{"formula": "polar orthorhombic (Pca21) ZrO₂ with Be on 3.12% of the cation sites and compensating vacancies on 1.56% of the O sites", "case": "(001) epitaxial film, biaxial strain of +2%, alloy modelled by one Zr₃₁BeO₆₃ SQS, spatially uniform switching where the spacer layers turn polar and the polar layers turn into spacers", "xc": "r2SCAN+rVV10", "transition-state volume per cation [Å3]": 35.24, "calculated E_gap (at the transition state) [eV]": 4.25}
{"formula": "lithium-substituted bulk ZnO in the graphite-like hexagonal phase (sheets held planar, 8.33% of cations substituted, compensated by removing 4.17% of the oxygen)", "case": "zero stress, one Zn₄₄Li₄O₄₆ special quasirandom structure (SQS)", "xc": "r2SCAN+rVV10", "cell volume per cation [Å3]": 22.23, "lattice constant ratio (c/a)": 1.279}
{"formula": "antipolar Pbca-Hf₀.₅Zr₀.₅O₂ with 6.25% of the host cations replaced by barium and 3.12% of the oxygen sites left vacant to compensate", "case": "epitaxial constraint: polar phase (001), biaxial strain 0%, orientation of lowest energy for this phase, 1 SQS, Hf₁₅Zr₁₅Ba₂O₆₂", "xc": "r2SCAN+rVV10", "cell volume per cation [Å3]": 34.12, "average in-plane stress (positive = tensile, negative = compressive) [GPa]": 1.4}
{"formula": "polar orthorhombic (Pca21) Hf₀.₅Zr₀.₅O₂ with Ba on 3.12% of the cation sites and compensating vacancies on 1.56% of the O sites", "case": "epitaxial constraint: polar phase (111), biaxial strain -3%, orientation of lowest energy for this phase, 1 SQS, Zr₁₆Hf₁₅BaO₆₃", "xc": "r2SCAN+rVV10", "cell volume per cation [Å3]": 32.61, "average in-plane stress (positive = tensile, negative = compressive) [GPa]": -13.0}
{"formula": "polar Pca2₁ HfO₂ with cation-site fractions of 3.12% Y and 3.12% V", "case": "zero stress, single Hf₃₀YVO₆₄ SQS, lowest-energy unconstrained switching path found, 32 f.u. reversed", "xc": "r2SCAN+rVV10", "remark": "the saddle is unconfirmed", "transition-state volume per cation [Å3]": 33.32, "calculated E_gap (at the transition state) [eV]": 2.66}
{"formula": "polar orthorhombic (Pca21) HfO2 with N on 3.12% of the anion sites and compensating vacancies on 1.56% of the O sites", "case": "clamped to the polar phase's (111) plane at 0% biaxial strain, in its own lowest orientation, Hf32O61N2 cell", "xc": "r2SCAN+rVV10", "cell volume per cation [Å3]": 33.26, "average in-plane stress (positive = tensile, negative = compressive) [GPa]": 0.5}
{"formula": "cation-anion co-doped ZrO₂ (Al on 6.25% of metal sites, H on 3.12% of anion sites) in the antipolar orthorhombic Pbca phase", "case": "zero stress, one Zr₃₀Al₂O₆₂H₂ special quasirandom structure (SQS)", "xc": "r2SCAN+rVV10", "cell volume per cation [Å3]": 33.05}
{"formula": "O-deficient orthorhombic Pca2_1 Hf₀.₅Zr₀.₅O₂ with uncompensated vacancies on 3.12% of the O sites", "case": "(111) epitaxial film, biaxial strain of +2%, alloy modelled by one Hf₁₆Zr₁₆O₆₂ SQS, spatially uniform switching where the spacer layers turn polar and the polar layers turn into spacers", "xc": "r2SCAN+rVV10", "remark": "another path to the same state is lower", "transition-state volume per cation [Å3]": 35.50, "calculated E_gap (at the transition state) [eV]": 1.40}
{"formula": "Pca2_1 Hf₀.₅Zr₀.₅O₂:Sr with 3.12% Sr on the cation sublattice and 1.56% compensating plus 1.56% uncompensated V_O on the O sublattice", "case": "fully relaxed at zero stress, one Zr₁₆Hf₁₅SrO₆₂ special quasirandom structure, uniform switching path that exchanges the polar and spacer layers", "xc": "r2SCAN+rVV10", "transition-state volume per cation [Å3]": 33.79, "calculated E_gap (at the transition state) [eV]": 1.42}
{"formula": "wurtzite AlN alloyed with Ca and Zr at 8.33% and 8.33% of the cation sites, respectively", "case": "film orientation (0001), biaxial strain +3%, one Al₄₀Ca₄Zr₄N₄₈ SQS, switching path: uniform, via layered hexagonal", "xc": "r2SCAN+rVV10", "transition-state volume per cation [Å3]": 20.81, "c/a ratio at the transition state": 1.334, "calculated E_gap (at the transition state) [eV]": 1.94}
{"formula": "polar Pca2₁ Hf₀.₅Zr₀.₅O₂ with anion-site N at 3.12% and charge-compensating O vacancies at 1.56% of the O sites", "case": "(001) epitaxial film, biaxial strain of -2%, alloy modelled by one Hf₁₆Zr₁₆O₆₁N₂ SQS, spatially uniform switching where the spacer layers turn polar and the polar layers turn into spacers", "xc": "r2SCAN+rVV10", "transition-state volume per cation [Å3]": 32.70, "calculated E_gap (at the transition state) [eV]": 3.51}
{"formula": "NaCl-type AlN with 12.5% Ga and 12.5% La substitution on the cation sublattice", "case": "zero stress, one Al₃₆Ga₆La₆N₄₈ special quasirandom structure (SQS)", "xc": "r2SCAN+rVV10", "cell volume per cation [Å3]": 20.52}
{"formula": "wurtzite AlN alloyed with Sr and Ti at 12.5% and 12.5% of the cation sites, respectively", "case": "σ = 0, Al₃₆Sr₆Ti₆N₄₈ SQS (one configuration), homogeneous P reversal, wurtzite → h-BN-like → inverted wurtzite", "xc": "r2SCAN+rVV10", "transition-state volume per cation [Å3]": 22.25, "c/a ratio at the transition state": 1.232, "calculated E_gap (at the transition state) [eV]": 1.61}
{"formula": "wurtzite GaN with Mg on 16.7% of the cation sites and Si on 16.7% of the cation sites", "case": "(0001) film at -2% biaxial strain, one quasi-random Ga32Mg8Si8N48 cell, uniform polarization reversal through the layered hexagonal structure", "xc": "r2SCAN+rVV10", "transition-state volume per cation [Å3]": 22.00, "c/a ratio at the transition state": 1.703, "calculated E_gap (at the transition state) [eV]": 2.06}
{"formula": "polar orthorhombic (Pca21) ZrO₂ with Ga on 6.25% of the cation sites and compensating vacancies on 1.56% of the O sites", "case": "(001) epitaxial film, biaxial strain of -3%, alloy modelled by one Zr₃₀Ga₂O₆₃ SQS, spatially uniform switching where the spacer layers turn polar and the polar layers turn into spacers", "xc": "r2SCAN+rVV10", "transition-state volume per cation [Å3]": 32.39, "calculated E_gap (at the transition state) [eV]": 3.94}
{"formula": "polar Pca2₁ phase of Hf₀.₅Zr₀.₅O₂ with 6.25 cat.% Sn", "case": "(111)-oriented film at -2% biaxial strain, single Hf₁₅Zr₁₅Sn₂O₆₄ special quasirandom structure, lowest unconstrained polarization-switching path found for 32 formula units", "xc": "r2SCAN+rVV10", "transition-state volume per cation [Å3]": 32.95, "calculated E_gap (at the transition state) [eV]": 4.44}
{"formula": "wurtzite GaN alloyed with Mg and Ge at 25% and 25% of the cation sites, respectively", "case": "σ = 0, Ga₂₄Mg₁₂Ge₁₂N₄₈ SQS (one configuration), homogeneous P reversal, wurtzite → h-BN-like → inverted wurtzite", "xc": "r2SCAN+rVV10", "transition-state volume per cation [Å3]": 22.15, "c/a ratio at the transition state": 1.346, "calculated E_gap (at the transition state) [eV]": 1.13}
{"formula": "polar Pca2₁ ZrO₂ with anion-site C at 1.56% and charge-compensating O vacancies at 1.56% of the O sites", "case": "stress-free Zr₃₂CO₆₂ supercell, uniform ferroelectric switching through the tetragonal phase", "xc": "r2SCAN+rVV10", "transition-state volume per cation [Å3]": 33.99, "calculated E_gap (at the transition state) [eV]": 3.10}
{"formula": "wurtzite AlN with Be on 16.7% of the cation sites and Si on 16.7% of the cation sites", "case": "stress-free, one quasi-random Al32Be8Si8N48 cell, lowest unconstrained path found for polarization reversal in 48 formula units", "xc": "r2SCAN+rVV10", "transition-state volume per cation [Å3]": 19.87, "c/a ratio at the transition state": 1.621, "calculated E_gap (at the transition state) [eV]": 4.08}
{"formula": "cation-deficient rocksalt Zn₀.₆₇Mg₀.₃₃O with 4.17% Sc and 2.08% compensating vacancies on the cation sublattice", "case": "zero stress, one Zn₂₉Mg₁₆Sc₂O₄₈ special quasirandom structure (SQS)", "xc": "r2SCAN+rVV10", "cell volume per cation [Å3]": 19.10}
{"formula": "polar orthorhombic (Pca21) Hf₀.₅Zr₀.₅O₂ with Er on 6.25% of the cation sites and compensating vacancies on 1.56% of the O sites", "case": "epitaxial constraint: polar phase (111), biaxial strain 0%, orientation of lowest energy for this phase, 1 SQS, Hf₁₅Zr₁₅Er₂O₆₃", "xc": "r2SCAN+rVV10", "cell volume per cation [Å3]": 33.85, "average in-plane stress (positive = tensile, negative = compressive) [GPa]": 0.2}
{"formula": "antipolar Pbca-Hf₀.₅Zr₀.₅O₂ with 12.5% of the host cations replaced by gallium and 3.12% of the oxygen sites left vacant to compensate", "case": "epitaxial constraint: polar phase (111), biaxial strain +2%, orientation of lowest energy for this phase, 1 SQS, Hf₁₄Zr₁₄Ga₄O₆₂", "xc": "r2SCAN+rVV10", "cell volume per cation [Å3]": 33.71, "average in-plane stress (positive = tensile, negative = compressive) [GPa]": 7.6}
{"formula": "polar orthorhombic (Pca21) Hf₀.₅Zr₀.₅O₂ with Sc on 12.5% of the cation sites and compensating vacancies on 3.12% of the O sites", "case": "(001)-oriented film at 0% biaxial strain, single Hf₁₄Zr₁₄Sc₄O₆₂ special quasirandom structure, lowest unconstrained polarization-switching path found for 32 formula units", "xc": "r2SCAN+rVV10", "transition-state volume per cation [Å3]": 33.37, "calculated E_gap (at the transition state) [eV]": 4.29}
{"formula": "Mn-doped wurtzite ZnO with Mn on 16.7% of cation sites", "case": "zero stress, one Zn₄₀Mn₈O₄₈ special quasirandom structure (SQS)", "xc": "r2SCAN+rVV10", "cell volume per cation [Å3]": 23.87, "lattice constant ratio (c/a)": 1.609, "internal parameter u averaged over the cell": 0.3799, "spin-only net moment per cell, calculation started from ferromagnetic alignment [μ_B]": 40}